We ran r2SCAN meta-GGA on LiMn$_{2}$SbTe (space group P4mm, No. 99) and found that its largest altermagnetic splitting is 0.73 eV, its mean altermagnetic splitting is 0.186 eV and its lead of the best altermagnetic order over the best other is 0.7 meV per magnetic atom.
We ran r2SCAN+rVV10 on KMnHO (space group Pca2$_{1}$, No. 29) and found that its largest altermagnetic splitting is 0.11 eV, its mean altermagnetic splitting is 0.022 eV and its lead of the best altermagnetic order over the best other is -0.1 meV per magnetic atom.
We ran r2SCAN+U on orthorhombic thallium iron oxide (TlFeO2) (space group Ima2) and found that its largest altermagnetic splitting is 0.26 eV, its mean altermagnetic splitting is 0.040 eV and its lead of the best altermagnetic order over the best other is 70.9 meV per magnetic atom.
We ran r2SCAN+U on FeCrO$_{3}$ (space group R3c, No. 161) and found that its largest altermagnetic splitting is 0.13 eV and its lead of the best altermagnetic order over the best other is 38.3 meV per magnetic atom.